amorphous In-Ga-Zn-O (In:Ga:Zn = 3:2:1), H atom (of a hydroxyl; nearest O at 0.975 and 1.93 Å; its O has Ga at 1.97 Å (which has 5 O), In at 2.22 Å (6 O), In at 2.47 Å (6 O)) at interstitial H (charge +1; as a hydroxyl; nearest metals Ga at 2.4 Å, In at 2.6 Å, Ga at 2.7 Å, Ga at 2.7 Å and In at 3.2 Å) | r2SCAN meta-GGA (remark: such values missed their lab check, which had only other elements; a learned potential made the glass) | quadrupole coupling C_Q of ²H: 0.265 MHz | field-gradient asymmetry η: 0.09